Computed values

| crystal | symmetry | method | result | observed |
|---|---|---|---|---|
| Na<sub>2</sub>AlGaS<sub>3</sub>Te | P1, #1 | r2SCAN | low-frequency dielectric constant 8 | - |
| CePdSb | P6<sub>3</sub>/mmc, #194 | HSE06 | theoretical band gap 0.0 eV | - |
| LuSbSe | I4/mmm, #139 | r2SCAN | formation energy -1.3 eV atom⁻¹ | - |
| lead selenide | I4/mmm, #139 | LDA | formation energy -0.5 eV atom⁻¹ | PbSe (Fm-3m): formation enthalpy = -102.9 kJ/mol (298 K) |